First-principles data

hexagonal NaFeN in P6_3mc (+1% biaxial (10-10) strain at constant perpendicular cell length) was studied in PET-OMat-S+D3(BJ) (machine-learned potential) (remark: without LO-TO splitting), where its top optical phonon equals 622 cm⁻¹.